Calculated properties

formula, system, method, interatomic Cl-Zr distance in the activated complex (bond made by the reaction) [Å], interatomic H-F distance in the activated complex (bond made by the reaction) [Å], "hydrogen-chlorine distance in the transition-state geometry, for the bond that breaks [Å]", "fluorine-zirconium distance in the transition-state geometry, for the bond that breaks [Å]", "lower bound on ν‡, the imaginary frequency at the saddle point [1/cm]"
β-ZrF4(100), "ligand transfer F* + HCl → Cl* + HF, which hands Cl to a top Zr atom (originally bonded to 6 F), 1.54 nm² cell", r2SCAN+rVV10, 2.64, 1.29, 1.45, 2.07, 378